| crystal | symmetry | system | theory | Seebeck coefficient with 10²⁰ electrons per cm³ at 300 K, with scattering in proportion to the density of states [μV/K] | Seebeck coefficient with 10²⁰ holes per cm³ at 300 K, with scattering in proportion to the density of states [μV/K] |
|---|---|---|---|---|---|
| monoclinic In₅Se₇Tl | #11 | temperature: 300, doping: 20 | scattering in proportion to the density of states in r²SCAN with spin-orbit coupling | 4 | 26 |
| rhombohedral AsCuGeS | #160 | temperature: 300, bands: hse06, doping: 20 | Boltzmann transport with scattering in proportion to the density of states (r²SCAN's bands fitted to HSE06's, with spin-orbit coupling) | -17 | 74 |
| orthorhombic SnTe₄Zr | #36 | temperature: 300, doping: 20 | scattering in proportion to the density of states in r²SCAN with spin-orbit coupling | -57 | 23 |
| sulvanite Cu3VS4 | P-43m | temperature: 300, doping: 20 | scattering in proportion to the density of states in r²SCAN | -220 | 156 |
| hexagonal AsKZn | #194 | temperature: 300, doping: 20 | scattering in proportion to the density of states in r²SCAN with spin-orbit coupling | 4 | 11 |
| monoclinic Cu₂GeSSe₂ | #9 | temperature: 300, doping: 20 | scattering in proportion to the density of states in r²SCAN with spin-orbit coupling | 59 | 74 |
| SrCaGe | Pnma | temperature: 300, doping: 20 | scattering in proportion to the density of states in r²SCAN with spin-orbit coupling | -20 | 129 |